Calculated properties

[r²SCAN with HSE06 band edges + a polaron self-interaction correction] ordered In0.25Al0.75P (space group P-43m, no. 215), substitutional Zr impurity at the Al site (ZrAl), ordered phase of the alloy (remark: less sure for a partly filled d or f shell; the host's gap may be too narrow; this method missed its lab check): transition level above valence band (+1/0) = 1.58 eV, transition level below conduction band (+1/0) = 0.82 eV
[DD-RSH-CAM + a hydrogenic model with r²SCAN's band mass] BiSbTe3 (space group P2/m), Hf on Sb's site, an ordered alloy (remark: an unsure finite-size correction; spin-orbit coupling matters here, and is left out; less sure for a partly filled d or f shell; this method missed its lab check): transition level above valence band (+1/0) = 0.47 eV, transition level below conduction band (+1/0) = 0.00 eV
[r²SCAN+rVV10 on r²SCAN geometries] interstitial Ge in amorphous Ta3N5, lowest-energy site per supercell, averaged over supercells (remark: not checked against measurements; a learned potential made the glass; charge or spin leaves the guest in some cells; a charge between them is left out, as it didn't stay on the guest): transition level above valence band (+4/+2) = 1.22 eV
[r²SCAN with HSE06 band edges] CuAu-ordered Ga0.5Al0.5As, substitutional Pd impurity at the Ga site (PdGa), ordered phase of the alloy (remark: less sure for a partly filled d or f shell): transition level above valence band (+1/0) = 0.36 eV, transition level below conduction band (+1/0) = 1.48 eV, transition level above valence band (0/-1) = 0.77 eV, transition level below conduction band (0/-1) = 1.08 eV, transition level above valence band (-1/-2) = 1.41 eV, transition level below conduction band (-1/-2) = 0.44 eV
[G0W0@r²SCAN + r²SCAN+rVV10 relaxation energies] ordered Ga0.5Al0.5Sb (space group P-4m2, no. 115), substitutional Br impurity at the Sb site (BrSb), ordered phase of the alloy (remark: spin-orbit coupling matters here, and is left out; a charge may not be stable; not converged with the cell's size; not checked against measurements): transition level above valence band (+2/+1) = 0.88 eV
[HSE06] substitutional defect As_W in an unsupported 2H-WSe2 sheet one monolayer thick (remark: such values missed their lab check): transition level above valence band (0/-1) = 1.12 eV, transition level below conduction band (0/-1) = 0.96 eV, transition level relative to the vacuum level (0/-1) = -4.36 eV, transition level above valence band (-1/-2) = 2.22 eV, transition level below conduction band (-1/-2) = -0.15 eV, transition level relative to the vacuum level (-1/-2) = -3.25 eV
[DD-r²SCAN] 4H-silicon carbide (space group P63mc, no. 186), substitutional Mg impurity at the Si site neighboring a substitutional Ti impurity at the Si site (MgSi–TiSi), most stable geometry for each charge state (remark: not checked against measurements): transition level above valence band (-1/-2) = 1.30 eV, pressure coefficient of the transition level's height above the valence band (-1/-2) = 2 meV/GPa, pressure coefficient of the transition level's depth below the conduction band (-1/-2) = 1 meV/GPa
[DD-RSH-CAM + a hydrogenic model with r²SCAN's band mass] rhombohedral Sb2Te3 (space group R-3m), Br on Te's site, on the 3a site with 6 Sb neighbours at a mean 3.17 Å (remark: an unsure finite-size correction; spin-orbit coupling matters here, and is left out; this method missed its lab check): transition level above valence band (+1/0) = 0.28 eV, transition level below conduction band (+1/0) = 0.00 eV